DFT results

Formula	Space group	System	Method	Remark	Result	expt.
α-quartz silica	P3$_{2}$21, no. 154	+0.5% isotropic strain within the (0001) plane	HSE06@PBE	-	theoretical energy gap 7.8 eV	unstrained SiO2 (quartz, P3121): band gap = 9.0 eV (approximate)
ordered NbAs$_{0.5}$P$_{0.5}$	Pc, no. 7	-2.25% equibiaxial strain in (001), other strain components zero	PET-OMat-S (machine-learned potential)	-	strain energy E$_{s}$ 24.46 meV/atom; average in-plane stress (σ$_{xx}$ + σ$_{yy}$)/2 (tensile > 0) -10.83 GPa	-
Si$_{2}$TiV	Pmmm, no. 47	-	r²SCAN	without LO-TO splitting	maximum zone-center phonon frequency (no LO-TO splitting) 443 1/cm	-
CsScBr2Cl	P4/mmm	+0.75% biaxial strain in the (110) plane	PET-MAD-S 1.6 (machine-learned potential)	-	average volume per atom 31 Å^3/atom	-
Ta3VO10	Pm	+3% biaxial strain in the (001) plane, other dimensions held	r²SCAN	-	strain energy E$_{s}$ 25.34 meV/atom; average in-plane stress (σ$_{xx}$ + σ$_{yy}$)/2 (tensile > 0) 9.417 GPa	-
SbOBr3	C2/m	-	r2SCAN+D3(BJ)	-	ΔE$_{f}$ -0.8 eV per atom	-
CoIn2	C2/c	-	RPBE	doubtful	electronic density of states near the Fermi level (within about 0.4 eV) 0.933 states/eV per atom	-
Sr2Cu3O4Br2	I4/mmm	+0.5% uniaxial strain along [001]	r²SCAN	-	electronic density of states near the Fermi level (within about 0.4 eV) 0.178 states/eV per atom; spin polarisation of the electronic states near the Fermi level 15.06 %; largest local spin magnetic moment μ$_{spin}$ 0.623 μB	-
BiLaO$_{6}$Ru$_{2}$	R32, no. 155	P = 7.5 GPa	GGA-PBE	-	electronic density of states near the Fermi level (within about 0.2 eV) 0.509 states/eV per atom; spin polarisation of the electronic states near the Fermi level -68.65 %; largest local spin magnetic moment μ$_{spin}$ 0.776 μB	-
Al$_{6}$As$_{6}$BiGa	R3m, no. 160	-	optB88-vdW	-	average volume per atom 25 Å^3/atom	-
BiClMnS$_{2}$	C2/m, no. 12	+3% isotropic strain within the (001) plane	PBE+U	-	magnetic moment per atom 1.0 μ_B/atom	-
Co$_{4}$NbTi	R$\bar{3}$m, no. 166	-	r²SCAN	-	a 4.686 Å; lattice parameter c 22.95 Å; crystal density 8.593 g/cm3; mean nearest-neighbour distance 2.443 Å; shortest Nb nearest-neighbour distance 2.695 Å; longest Nb bond length in the first coordination shell 2.945 Å	-